DFT results

[r2SCAN+rVV10] clean Si(111)-2×2 with adatoms, band of the umbrella of CH3 bonded to Si (one mode per cell) at the reacting site after the step SiH3CH3(g) → SiH2CH3* + H* (at an adatom and the nearest rest atom (bare Si and bare Si)), 1.5 nm² cell (remark: not checked against measurements; this method's intensities are noisy on Si and Ge, and weak ones by twofold or more; the product may have lower forms): IIR per cell (E ⊥ surface) = 1.0 km/mol
[r2SCAN+rVV10] a rearranged form of bare monoclinic HfO2(001), after adsorbing 5.7 HBr per nm², 1.05 nm² cell (remark: a rebuilt layer, which a real surface needn't reach; from a provisional projection): ICOHP before modification, averaged over the intact back bonds between O and lifted surface Hf bound to 3 added Br = -6.49 eV, average ICOHP(Hf–O) after modification over the back bonds that remain intact for a lifted surface Hf bound to 3 added Br = -4.13 eV
[r2SCAN+rVV10//rev-vdW-DF2] HfCl4(a) + H(a) → HfCl3(a) + HCl(a) step on the Si termination of HfSi(210) (axis lengths b < c < a) (remark: the same calculation in rev-vdW-DF2 missed its lab check; a reactant or product has no intact minimum): barrier height from the separately adsorbed reactants = 2.16 eV
[r2SCAN meta-GGA] zinc-blende AlAs (space group F-43m), Gd on Al's site: number of unpaired spins in the +1 charge state (4f electrons not counted) = 1, number of unpaired spins in the 0 charge state (4f electrons not counted) = 0.0
[r2SCAN meta-GGA] amorphous oxide with a metal composition of In:Ga:Zn = 1:3:6, Ga atom (bonded to 4 O at 1.83 to 1.92 Å) (the lower in coupling of 2 such), undefected host, quenched structure no. 1 (remark: such values missed their lab check; a learned potential made the glass): nuclear quadrupole coupling constant C_Q of ⁷¹Ga = 12.9 MHz, EFG asymmetry parameter η = 0.54
[r2SCAN meta-GGA] interstitial Ru in amorphous Ta2O5, +1 charge state, Fermi level at the middle of the gap, averaged over supercells using the most stable site in each (remark: not checked against measurements; a learned potential made the glass): formation energy in the Ru-rich limit (bulk Ru reference) = 1.76 eV, insertion energy relative to an isolated Ru atom = -4.51 eV
[r2SCAN meta-GGA] amorphous oxide with a metal composition of In:Ga:Zn = 1:3:2, O atom (bonded to 2 Ga and 1 Zn; 3.86 Å from the defect) at interstitial H (charge +1; as a hydroxyl; nearest metals Ga at 2.4 Å, Zn at 2.5 Å, Ga at 2.9 Å, In at 3.0 Å and In at 3.0 Å) (remark: not checked against measurements; a learned potential made the glass; without the cell's charged background, about 0.2 eV higher per unit of positive charge; with the core hole its sign may differ): O 1s XPS binding energy shift (initial-state approximation) referenced to the mean of all O sites in the defect-free film = 0.51 eV, O 1s BE shift (initial state only, same atom, defective minus pristine) = 0.24 eV
[r2SCAN + spin-orbit coupling + Boltzmann transport] ZrIr (space group Cmcm) (remark: the same calculation in r2SCAN missed its lab check): ρa(673 K), phonon-limited = 19.7 micro-ohm cm, b-axis phonon-limited resistivity at 673 K = 131 micro-ohm cm, c-axis phonon-limited resistivity at 673 K = 43.2 micro-ohm cm, phonon-limited electrical resistivity at 673 K, averaged over directions = 36.8 micro-ohm cm